Simulation summary

| compound | space group | system | theory | remark | result |
|---|---|---|---|---|---|
| C | Fd-3m | Be on C's site next to a vacancy of C, net spin 2 μB at charge -2 and 1 μB at charge -3 | HSE06 hybrid DFT | an unsure charge correction; such values missed their lab check | emission width at 0 K (hole capture at charge -3) 0.19 eV |
| 4H-silicon carbide | P6$_3$mc, #186 | complex formed by silicon on the carbon site and a fluorine interstitial defect ($\mathrm{Si_{C}}$–$\mathrm{F_{i}}$), C k-site, spin moment 1 μB at q = +2, 0 μB at q = +1, not the ground-state structure at q = +1 but a metastable one | r2SCAN meta-GGA | one charge is never the lowest (negative U); one charge would lose its carrier to a band; such values missed their lab check | emission width at 0 K (electron capture at charge +2) 0.47 eV |
| hexagonal gallium(III) nitride | - | complex formed by an iron dopant on a gallium site and a fluorine interstitial defect ($\mathrm{Fe_{Ga}}$–$\mathrm{F_{i}}$), spin magnetic moments of 4 and 5 μB in charge states 0 and -1, respectively | HISS | the same atoms are lower as another defect; such values missed their lab check | emission width at 0 K (electron capture at charge 0) 0.53 eV |
| monoclinic HfO2 | P21/c | Ba on Hf's site next to interstitial H, net spin 1 μB at charge 0 and 0 μB at charge -1, in a metastable form at charge -1 | HISS | one charge is never the lowest (negative U); such values missed their lab check | emission width at 0 K (electron capture at charge 0) 0.58 eV |